| Crystal | System | Functional | Remark | Computed HOMO–LUMO gap of the doped supercell over the sampled k-points [eV] |
|---|---|---|---|---|
| R3m phase of InGaZnO$_4$ with tin impurities occupying 6.25% of the zinc lattice sites (7.7×10²⁰ per cm³) | crystal with separate Ga and Zn layers, neutral dopants in a periodic supercell, undoped r2SCAN lattice parameters, without SOC | DFT-r2SCAN | not checked against measurements; its carriers just fill a band of the ordered array, and might be free in a random alloy | 0.026 |
| monoclinic β-Ga$_2$O$_3$ (C2/m) with 1.67% of the Ga atoms replaced by Al (6.3×10²⁰ cm⁻³) | charge-neutral periodic doping, site bonded to 6 oxygen atoms, cell fixed to the undoped r2SCAN lattice, dopant site symmetry m, no spin-orbit interaction | LAK on r²SCAN geometries | not checked against measurements; another form is close in energy, and other methods may prefer it | 3.250 |
| 4H-SiC (space group P6₃mc) in which Ge replaces 2.78% of the C atoms (1.3×10²¹ cm⁻³) | periodic supercell, dopant charge state q = 0, k site next to 4 Si, undoped r2SCAN cell parameters, site point group 3m, SOC not included | LAK on r²SCAN geometries | not checked against measurements; another form is close in energy, and other methods may prefer it | 2.281 |
| InP (space group F-43m) doped with 6.1×10²⁰ cm⁻³ C occupying 3.12% of the In sublattice | periodic array of neutral dopants, at the undoped r2SCAN+rVV10 lattice, site symmetry 3m, no spin-orbit coupling | DFT-r2SCAN | not checked against measurements; another form is close in energy, and other methods may prefer it; other states lie between the host-like edges | 0.415 |
| germanium (space group Fd-3m) with a substitutional carbon concentration of 1.4×10²¹ atoms/cm³ (3.12 at.%) | neutral dopants on a regular lattice, r2SCAN cell of the dopant-free crystal, SOC off, L valley used for the CBM | HSE06 on r²SCAN geometries | not checked against measurements; other states lie between the host-like edges | 0.193 |